Simulation summary

* Zr2N2Po in P63/mmc: r2SCAN bulk modulus 127 GPa
* YNi3Si2 in P6/mmm, hexagonal: r2SCAN bulk modulus 165 GPa